DFT results

With ωB97M-V/SMD//B3LYP-D4 with no outer waters and a literature proton hydration energy, we obtain for the acid dissociation [Hf(C3H2O4)(OH)2(H2O)3] ⇌ [Hf(C3H2O4)(OH)3(H2O)]⁻ + H2O + H⁺ in aqueous solution (ligand, in any protonation state: malonate) (remark: this method missed its lab check; the method's mean absolute error on like measurements is 4.1 log units) a pK_a at 25 °C of 0.5 and a standard reaction free energy ΔG° at 25 °C of 2.7 kJ mol⁻¹.
Calculations on the aqueous equilibrium [Ir(OH)5(H2O)]²⁻ ⇌ [Ir(OH)6]³⁻ + H⁺ with LC-ωPBE-D3(BJ)/SMD//B3LYP-D4 with no outer waters and a literature proton hydration energy (remark: the same calculation in ωB97M-V/SMD missed its lab check; the method's mean absolute error on like measurements is 4.1 log units) yield a pK_a at 25 °C of 18.4.
Calculations on H⁺ release by C7H7N2⁺ in water to form its conjugate base C7H6N2 (ligand, in any protonation state: benzimidazole) with ωB97M-V/SMD//B3LYP-D4 with no outer waters and a literature proton hydration energy (remark: this method missed its lab check; the method's mean absolute error on like measurements is 3.0 log units) yield a pK_a at 25 °C of 2.7 and a standard reaction free energy ΔG° at 25 °C of 15.6 kJ mol⁻¹.
Calculations on H⁺ release from [Mn(H2O)6]³⁺ to form [Mn(OH)(H2O)5]²⁺ in aqueous solution with ωB97M-V/SMD//B3LYP-D4 with 12 explicit outer waters (remark: this method missed its lab check; the method's mean absolute error on like measurements is 1.6 log units; a structure keeps a stray imaginary mode) yield a pK_a at 25 °C of -2.2 and a standard reaction free energy ΔG° at 25 °C of -12.3 kJ mol⁻¹.
Calculations on the aqueous equilibrium [Ag(OH)(H2O)] ⇌ [Ag(OH)2]⁻ + H⁺ with ωB97M-V/SMD//B3LYP-D4 with no outer waters and a literature proton hydration energy (remark: this method missed its lab check; the method's mean absolute error on like measurements is 4.1 log units) yield a pK_a at 25 °C of 11.5 and a standard reaction free energy ΔG° at 25 °C of 65.5 kJ mol⁻¹.
Calculations on the formation of neutral [InCl2(OH)(H2O)3] and H⁺ from the [InCl2(H2O)4]⁺ cation in water with ωB97M-V/SMD//B3LYP-D4 with no outer waters and a literature proton hydration energy (remark: this method missed its lab check; the method's mean absolute error on like measurements is 4.1 log units) yield a pK_a at 25 °C of 3.2 and a standard reaction free energy ΔG° at 25 °C of 18.2 kJ mol⁻¹.
Calculations on the formation of [MoO3Cl2(H2O)]²⁻(aq) and H⁺(aq) from [MoO2Cl2(OH)(H2O)]⁻(aq) with DLPNO-CCSD(T)/CBS//B3LYP-D4 plus ωB97M-V/SMD solvation with no outer waters and a literature proton hydration energy (remark: the same calculation in ωB97M-V/SMD missed its lab check; the method's mean absolute error on like measurements is 4.4 log units) yield a pK_a at 25 °C of 7.7.
Calculations on the aqueous equilibrium [ZrCl3(OH)(H2O)2] ⇌ [ZrCl3(OH)2(H2O)]⁻ + H⁺ with ωB97M-V/SMD//B3LYP-D4 with 12 explicit outer waters plus a DLPNO-CCSD(T) correction found without them (remark: the same calculation in ωB97M-V/SMD missed its lab check; the method's mean absolute error on like measurements is 1.9 log units) yield a pK_a at 25 °C of 4.9.
With PBE0-D3(BJ)/SMD//B3LYP-D4 with no outer waters and a literature proton hydration energy, we obtain for [Cr(HO2)(H2O)5]2+ = [Cr(HO2)(OH)(H2O)4]+ + H+ (aqueous) (ligand, in any protonation state: peroxide) (remark: the same calculation in ωB97M-V/SMD missed its lab check; the method's mean absolute error on like measurements is 4.1 log units) a pK_a at 25 °C of 2.0.
Calculations on the aqueous equilibrium [MoO2(H2PO4)2(H2O)2] ⇌ [MoO2(H2PO4)2(OH)(H2O)]⁻ + H⁺ (ligand, in any protonation state: phosphate) with PBE0-D3(BJ)/SMD//B3LYP-D4 with 12 explicit outer waters (remark: the same calculation in ωB97M-V/SMD missed its lab check; the method's mean absolute error on like measurements is 2.2 log units) yield a pK_a at 25 °C of -0.4.
Calculations on the solution-phase ionization [Ge(OH)5]⁻ + H2O ⇄ [Ge(OH)6]²⁻ + H⁺ (solvent: water) with PBE0-D3(BJ)/SMD//B3LYP-D4 with no outer waters and a literature proton hydration energy (remark: the same calculation in ωB97M-V/SMD missed its lab check; the method's mean absolute error on like measurements is 4.1 log units) yield a pK_a at 25 °C of 22.8.
Calculations on the aqueous equilibrium [Hf(C6H4O2)(OH)2(H2O)2] ⇌ [Hf(C6H4O2)(OH)3(H2O)]⁻ + H⁺ (ligand, in any protonation state: catecholate) with LC-ωPBE-D3(BJ)/SMD//B3LYP-D4 with no outer waters and a literature proton hydration energy (remark: the same calculation in ωB97M-V/SMD missed its lab check; the method's mean absolute error on like measurements is 4.1 log units) yield a pK_a at 25 °C of 6.5.
With r2SCAN-D4/SMD//B3LYP-D4 with 12 explicit outer waters, we obtain for the acid dissociation [Hf(C2O4)(OH)2(H2O)3] ⇌ [Hf(C2O4)(OH)3(H2O)]⁻ + H2O + H⁺ in aqueous solution (ligand, in any protonation state: oxalate) (remark: the same calculation in ωB97M-V/SMD missed its lab check; the method's mean absolute error on like measurements is 2.6 log units) a pK_a at 25 °C of 6.4.
With r2SCAN-D4/SMD//B3LYP-D4 with 12 explicit outer waters, we obtain for the ionization equilibrium [Al(C4H4O6)(H2O)4]⁺ ⇌ H⁺ + [Al(C4H3O6)(H2O)3] + H2O in aqueous media (ligand, in any protonation state: L-tartrate) (remark: the same calculation in ωB97M-V/SMD missed its lab check; the method's mean absolute error on like measurements is 2.6 log units) a pK_a at 25 °C of 1.0.
Calculations on the formation of [VO3(OH)]²⁻(aq) and H⁺(aq) from [VO2(OH)2]⁻(aq) with ωB97M-V/SMD//B3LYP-D4 with 12 explicit outer waters plus a DLPNO-CCSD(T) correction found without them (remark: the same calculation in ωB97M-V/SMD missed its lab check; the method's mean absolute error on like measurements is 1.9 log units; a large T1 diagnostic) yield a pK_a at 25 °C of 8.9.
With ωB97M-V/C-PCM//B3LYP-D4 with no outer waters and a literature proton hydration energy, we obtain for the ionization equilibrium [CdF(H2O)5]⁺ ⇌ H⁺ + [CdF(OH)(H2O)3] + H2O in aqueous media (remark: the same calculation in ωB97M-V/SMD missed its lab check; a structure keeps a stray imaginary mode) a pK_a at 25 °C of 9.8.